Simulation summary

AuAg [R3̄m, rhombohedral] / PBE+D3 / computed energy band gap: 0.0 eV
CuCo7 [P4/mmm] / PET-OMat-S (machine-learned potential) / volume: 11 Å3/atom